Computed values

With r²SCAN ΔSCF, we obtain for a Zn atom (neighbours O at 1.91, 1.98, 2.02 and 2.10 Å; nearest metal In at 2.91 Å; 2.51 Å from the defect) at an O vacancy (charge +2; the missing O was bonded to 1 In and 3 Zn; nearest metals Zn at 2.5 Å, In at 2.8 Å, Zn at 2.9 Å, Zn at 3.0 Å and Zn at 3.1 Å) in amorphous In-Zn oxide (In:Zn = 1:2) (remark: not checked against measurements; a learned potential made the glass; without the cell's charged background, about 0.2 eV higher per unit of positive charge) a core-level Zn 2p binding-energy shift (relative to its element's mean in the defect-free film) of 0.65 eV.